Calculated properties

Calculations on Y2Hf2N3 (space group C2/m) with r2SCAN meta-GGA yield a calculated bandgap of 0.0 eV.

With r2SCAN+rVV10, we obtain for TiCoNiAl<sub>5</sub> (space group I4mm, no. 107) a calculated bandgap of 0.0 eV.

With HSE06 hybrid DFT, we obtain for a (010) film of MnB4 (about 11 Å thick, with C for the outermost B) a calculated bandgap of 0.0 eV.

With HSE06 hybrid DFT, we obtain for the (001) surface of Y2RhAl4Ge2 (space group I4/mmm) (9.8 Å film) a calculated bandgap of 0.0 eV.

Calculations on the (010) face of TiSn<sub>2</sub> (space group Fddd, no. 70) (7.3 Å film) with HSEsol yield a calculated bandgap of 0.0 eV.

Calculations on the (100) face of HfCuSi<sub>2</sub> (space group P4/nmm, no. 129) (3.7 Å film) with HSE06 hybrid DFT yield a calculated bandgap of 0.0 eV.

With r2SCAN meta-GGA, we obtain for the (11-20) face of HfNbCN (space group P3m1, no. 156) (4.7 Å film) a calculated bandgap of 0.0 eV.

Calculations on the (100) face of Na<sub>2</sub>TlPS<sub>4</sub> (space group I-42m, no. 121) (3.5 Å film) with HSE06 hybrid DFT yield a calculated bandgap of 2.7 eV.

Calculations on Mg4ZnSSe4 (space group P1) with SCAN0 yield a calculated bandgap of 4.5 eV.

With HSE06 hybrid DFT, we obtain for the (100) face of CoNiInSb (space group P2<sub>1</sub>, no. 4) (14.6 Å film) a calculated bandgap of 0.0 eV.

Calculations on the (010) face of TeSe (space group P2<sub>1</sub>2<sub>1</sub>2<sub>1</sub>, no. 19) (13.1 Å film) with HSEsol yield a calculated bandgap of 0.0 eV. When bulk Se0.5Te0.5 (alloy, P3121) is measured, the optical gap is 0.75 eV (approximate, nominal composition, optical absorption).

With PBEsol+DMFT, we obtain for the (11-20) face of Co<sub>2</sub>Cu<sub>3</sub>Al<sub>2</sub> (space group R3m, no. 160) (5.2 Å film) a calculated bandgap of 0.0 eV.

With HSEsol, we obtain for the (110) face of Cs<sub>2</sub>Hg<sub>3</sub>Ge<sub>2</sub>S<sub>8</sub> (space group P-1, no. 2) (8.0 Å film) a calculated bandgap of 2.9 eV.

Calculations on the (010) surface of Ca2AlSi (space group Amm2) (19.9 Å film) with HISS yield a calculated bandgap of 0.0 eV.

With HSE06 hybrid DFT, we obtain for the (001) surface of Y5Bi4S (space group I4/m) (6.1 Å film) a calculated bandgap of 0.0 eV.

With HSE06 hybrid DFT, we obtain for the (010) face of Y<sub>2</sub>IrSi (space group Amm2, no. 38) (8.3 Å film) a calculated bandgap of 0.0 eV.

With HSE06 hybrid DFT, we obtain for the (100) face of K<sub>2</sub>CuVSe<sub>4</sub> (space group Fddd, no. 70) (6.9 Å film) (remark: doubtful: the run may have ended in a false, metastable or unconverged electronic or spin state) a calculated bandgap of 0.3 eV.

Calculations on CaFeNiSi<sub>2</sub> (space group I-4m2, no. 119) with HSE06 hybrid DFT yield a calculated bandgap of 0.0 eV.

Calculations on the (010) surface of GaAlAsSb (space group Cm) (8.0 Å film) with HSE03 yield a calculated bandgap of 0.0 eV.

With r2SCAN+SOC, we obtain for the (100) face of VAu<sub>3</sub> (space group P4/nmm, no. 129) (9.3 Å film) a calculated bandgap of 0.0 eV.

Calculations on Nb<sub>2</sub>V<sub>2</sub>C<sub>3</sub> (space group C2/m, no. 12) with HSE03 yield a calculated bandgap of 0.0 eV.

Calculations on Sc<sub>2</sub>Ag<sub>3</sub> (space group I4/mmm, no. 139) with HSE06 hybrid DFT yield a calculated bandgap of 0.0 eV.

With HSE06 hybrid DFT, we obtain for Cd<sub>3</sub>ZnS<sub>3</sub>Te (space group Cm, no. 8) a calculated bandgap of 1.2 eV.

With HSE06+D3, we obtain for W<sub>3</sub>Se<sub>3</sub>S<sub>2</sub>Te (space group Cm, no. 8) a calculated bandgap of 1.3 eV.